Simulation summary

| formula | symmetry | system | theory | calculated band gap [eV] |
|---|---|---|---|---|
| CuV2O4 | Fd-3m | - | r2SCAN | 0.0 |
| LaGdBi | I4/mmm | - | r2SCAN | 0.0 |
| V5Te4 | C2/m | non-spin-polarized | r2SCAN | 0.0 |
| Ti6PtGe | Pm-3 | - | PBEsol | 0.0 |
| Sr3GeO5 | I4cm | - | DD-r²SCANH with spin-orbit coupling | 5.9 |
| CsCrCl3 | Cmcm | - | HSE06 | 3.1 |
| YNiB | P63/mmc | - | PBE | 0.0 |
| Cs3GdI6 | P-31c | - | PBE | 1.7 |
| KPS3 | Immm | - | r2SCAN | 2.0 |
| YHfSbO6 | P312 | - | HSE06 | 5.1 |
| LiAl(AsO4)F | P-1 | - | r2SCAN | 5.0 |
| Tl2CdF4 | I4/mmm | - | HSE06 | 3.9 |